First-principles data

r²SCAN+rVV10 predicts that hexafluorobutadiene adsorbed on a free monolayer of WSe2 (0.66 intact molecules per nm²) has a shortest adsorbate-surface C(ads)···Se(surf) contact (non-bonded) of 3.48 Å.